First-principles data

Within r2SCAN, Li3Ag3Au5 (Cm) is found to have a D(E) averaged from about 0.4 eV below to about 0.4 eV above EF of 0.247 states/eV per atom and a formation energy referenced to the C2/m phases of Li3Au8 and Li3Ag8 of -42.00 meV atom⁻¹. The (100) surface of CaZnP (C2/m) (9.6 Å film) was studied in PBEsol+D3(BJ), where its electron work function equals 3.2 eV. Within r2SCAN, the (0001) face of Ga1 In8 Mg6 (R-3, rhombohedral) (film 12.2 angstroms in thickness) (remark: doubtful) is found to have a D(E) averaged from about 0.2 eV below to about 0.2 eV above EF of 0.337 states/eV per atom. Within HSE06, a neutral magnesium vacancy in Ca1 Mg1 P1 Sb1 Sr1 (Cmc2_1, orthorhombic) (supercell size: 30 atoms) is found to have a calculated widest DOS gap near the Fermi level EF of 1.507 eV and a calculated electronic gap between occupied and empty levels of 0.000 eV. Within r2SCAN, neutral germanium on the bismuth site in Bi2 Ge1 La6 Te3 (C2/m, monoclinic) (supercell size: 36 atoms) is found to have a D(E) averaged from about 0.4 eV below to about 0.4 eV above EF of 0.355 states/eV per atom. Neutral arsenic on the aluminum site in Al1 As1 Ga1 P1 (P3m1, trigonal) (supercell size: 36 atoms, reference: pure elements) was studied in HSE06 (remark: doubtful: it includes the strain energy of another functional's geometry), where its defect formation energy equals 3.0 eV. A selenium dopant on a phosphorus site in Cr1 Ni5 P1 (P4/mmm, tetragonal) (1 of 4 replaced) was studied in PBEsol+DMFT, where its maximum long-time d-shell magnetic moment in the paramagnetic phase equals 3.350 μ_B and its instantaneous d-shell moment (maximum over sites) equals 3.645 μ_B. The (10-11) surface of Sr2Ca2Zn3 (R-3m) (8.9 Å film) was studied in optPBE-vdW, where its electron work function equals 3.0 eV. Within TPSS, a neutral aluminum vacancy in Al1 B1 N2 (R3m, rhombohedral) (supercell size: 64 atoms, reference: pure elements) (remark: doubtful: it includes the strain energy of another functional's geometry) is found to have a defect formation energy of 7.2 eV. Neutral aluminum on the indium site in Al1 Ga1 In2 N4 (P-42m, tetragonal) (supercell size: 32 atoms) was studied in r2SCAN, where its calculated widest DOS gap near the Fermi level EF equals 1.269 eV and its calculated electronic gap between occupied and empty levels equals 1.269 eV. Mn1 P1 Sr1 (P4/nmm, tetragonal) was studied in HSE06 (remark: doubtful: it relaxed to a cell whose proportions differ from the given one's by over 8%), where its D(E) averaged from about 0.4 eV below to about 0.4 eV above EF equals 0.257 states/eV per atom, its spin polarization around the Fermi energy equals -42.90 % and its largest on-site spin moment equals 4.261 μ_B. The (001) surface of CoCu2Al8 (C2/m) (14.9 Å film) was studied in HSE06, where its D(E) averaged from about 0.2 eV below to about 0.2 eV above EF equals 0.277 states/eV per atom.